{"compound": "3C-SiC", "space_group": "F-43m", "system": "Ir-for-Si substitution, charge state +1", "method": "DFT-r2SCAN", "on-site force constant of Ir (in any direction) [eV/Å²]": 23.2}